Crystal, Space group, Case, Functional, Remark, me* [m0]
Al2SSe, "R3m, no. 160", -, PBE+D3(BJ), -, 0.49
N8Si3Zr3, "R3, no. 146", cell parameters taken from Zr3Ge3N8, GGA-PBE, -, 0.71
Pb2ZrTiO6, P4mm, -, r²SCAN, -, 0.96
Cd3S2Se, "Cm, no. 8", -, vdW-DF2, -, 0.07
Al4InSb5, "Cm, no. 8", cell parameters taken from InGa4Sb5, GGA-PBEsol, -, 0.25
NiO6Ti2Zn, "R3, no. 146", -1% strain applied along the [1-100] axis, WC, doubtful, 2.70
GeMgO2, "Cmc2_1, no. 36", +0.75% strain applied along the [010] axis, rev-vdW-DF2, -, 0.42
LaYSc2O6, P4/mmm, -, GGA-PBEsol, -, 0.58
Al2O6PbZr, "P4/mmm, no. 123", -, r²SCAN, -, 0.75
H2LiNa, "P4/mmm, no. 123", -2% equibiaxial strain in (001), GGA-PBE, -, 0.46
As4Mg4RbSc, "P2/m, no. 10", -, r²SCAN+rVV10, -, 0.43
HfPtS2Se2, P2/m, -, PBE+D3(BJ), doubtful, 0.43